DFT results

| Compound | Space group | System | Theory | Remark | Result |
|---|---|---|---|---|---|
| ordered BaTeSe0.5S0.5 | P1 | -2.4% isotropic strain within the (001) plane | DFT-r2SCAN | - | half-trace of the in-plane stress tensor (compression negative) -1.340 GPa |
| GeIBr2 | C2/m | P = 8 GPa | HSE06+D3 | without LO-TO splitting | highest-frequency Γ mode without LO–TO splitting 345 cm⁻¹ |